At the r2SCAN ΔSCF on r2SCAN+rVV10 geometries level, a surface O atom (bonded to H, and to Cl of the adsorbate; accepting an H bond from O, donating an H bond to O; 1.4 Å above the adsorbate-free surface's top heavy atom) beside reacted ClF3 (split into ClF2HO (with OH from the slab, with no bond to the surface) and F (on Si)) on OH-terminated α-cristobalite SiO2(101) bearing 4.9 single Si–OH groups per square nanometer (coverage 0.61 × 10¹⁴ cm⁻²) (remark: its lab check passed, but had no case like this; other products may be lower) shows an O 1s binding energy (referenced to the vacuum level of the adsorbate-free surface, calibrated to one measured line) of 538.35 eV, an O 1s core-level shift with respect to the substrate line of 0.37 eV, an initial-state part of BE(O 1s) − BE(substrate O 1s) of 0.80 eV and a relaxation contribution to the O 1s chemical shift with respect to the substrate peak of -0.43 eV.
At the r2SCAN ΔSCF on r2SCAN+rVV10 geometries level, a surface O atom (bonded to 3 Hf, and to Si of the adsorbate; 1.2 Å below the adsorbate-free surface's top heavy atom) beside intact adsorbed Si2H6 on hydroxylated m-HfO2(-111) slab with 2.3 singly coordinated and 2.3 bridge-bonded OH groups per nm² of surface (coverage 0.76 × 10¹⁴ cm⁻²) (remark: its lab check passed, but had no case like this) shows an O 1s binding energy (referenced to the vacuum level of the adsorbate-free surface, calibrated to one measured line) of 536.04 eV, an O 1s core-level shift with respect to the substrate line of 0.84 eV, an initial-state part of BE(O 1s) − BE(substrate O 1s) of 0.53 eV and a relaxation contribution to the O 1s chemical shift with respect to the substrate peak of 0.31 eV.
According to PBEsol ΔSCF on r2SCAN+rVV10 geometries, a surface O atom (bonded to H and 2 Al, and to Ga of the adsorbate; donating 2 H bonds to O; level with the adsorbate-free surface's top heavy atom) beside intact adsorbed GaMe on (0001)-oriented α-Al2O3 with its surface hydroxylated to 15.3 bridging OH per nm² (coverage 0.73 × 10¹⁴ cm⁻²) (remark: its lab check passed, but had no case like this) has an O 1s binding energy (referenced to the vacuum level of the adsorbate-free surface, calibrated to one measured line) of 535.75 eV and an O 1s core-level shift with respect to the substrate line of 1.41 eV.